First-principles data

Compound & System & Functional & Remark & Result \\
\hline
the reaction IrCp(CO)2* → IrCp(CO)* + CO* on Ir(211) precovered with 5.5 H per nm² & 1.82 nm² cell & rev-vdW-DF2 & this method missed its lab check on clean surfaces' barriers; an adsorbate's ring lies on the surface, and has nearly left its metal & activation energy from the adsorbed reactant 0.07 eV \\
adsorbate-free Al(111) & band of the C-O stretch of CO bonded to Ru (mixed with the C-O stretch of CO bonded to Al; the higher in wavenumber of 2 such; one mode per cell) at the reacting site after the step Ru(dmbd)(CO)3 → Ru(dmbd)(CO)2* + CO* (dmbd = 2,3-dimethylbutadiene), 1.1 nm² cell & rev-vdW-DF2 & such values missed their lab check in r2SCAN+rVV10; the product may have lower forms & harmonic frequency 1951 cm⁻¹ \\